Simulation summary

## gas-phase dissociation InMe2(vinyl) → InMe(vinyl) + CH3
PBE0-D3(BJ)//ωB97X-D3(BJ) results
remark: not checked against measurements
bond dissociation energy (BDE) at 0 K: 2.62 eV

## β-Si3N4(0001) with 6.0 × 10¹⁴ NH2/cm² and 6.0 × 10¹⁴ NH/cm², etch step (*N)ZrF3 + HF(g) → *NH + ZrF4(g) (HF breaking the last Zr-N back bond; once the site has reacted with 2 HF; Zr in place of the reacting Si atom; the site also has a dative bond to *NH2), 1.50 nm² surface cell
transition-state theory on HSE06-D3(BJ)//r2SCAN+rVV10 with a ωB97M-V cluster correction results
remark: r2SCAN+rVV10 missed its lab check on barriers; the products lie above the transition state
log10 reaction rate (s⁻¹ per free site, from gas, 1 Torr, 250 °C): -1.4
log10 reaction rate (s⁻¹ per free site, from gas, 1 Torr, 600 °C): 0.2

## rhombohedral yttrium oxyfluoride in R-3m, rhombohedral, Si_Y defect
DD-RSH-CAM results
remark: this charge state isn't settled
dNN(Si–O) at q = +1: 1.63 Å
Si displacement from the ideal lattice site, charge state +1: 0.86 Å
dNN(Si–O) at q = -1: 1.69 Å
Si displacement from the ideal lattice site, charge state -1: 0.53 Å

## amorphous Ta2O5 with 4.7×10¹⁴ OH/cm², MoO2Cl2 adsorbed on a full inhibitor layer of butanethiol (bound by BuSH + OH* → C4H9S* + H2O; 3.1 per nm²), less one molecule per cell,, in-plane cell area 1.27 nm², pressure of the gas 10 Pa
transition-state theory on HSE06-D3(BJ)//r2SCAN+rVV10 results
remark: not checked against measurements; one patch of a glass that a learned potential made; the slab has a lower form; with estimated vibrations
log10 θ_mol,eq (fractional, non-reactive) at 400 °C: -5.0